## initially clean Al(111) surface with Br at a coverage of 10.9 × 10¹⁴ cm⁻², recoil ejection of AlBr2 from the surface, kick along the outward normal to the group AlBr2 as a whole, which has 2 Al-Br bonds to the surface and whose Al lies 2.06 Å below the highest atom, 0.83 nm² cell at 0 K
r²SCAN molecular dynamics results
remark: not checked against measurements
outward kinetic energy left to the AlBr3 once it has escaped (estimated after a recoil of 2.272 eV): 0.13 eV
outward kinetic energy left to the AlBr3 once it has escaped (estimated after a recoil of 2.529 eV): 0.14 eV
outward kinetic energy left to the AlBr3 once it has escaped (estimated after a recoil of 2.713 eV): 0.15 eV
outward kinetic energy left to the AlBr3 once it has escaped (estimated after a recoil of 2.862 eV): 0.06 eV
outward kinetic energy left to the AlBr3 once it has escaped (estimated after a recoil of 4.77 eV): 2.21 eV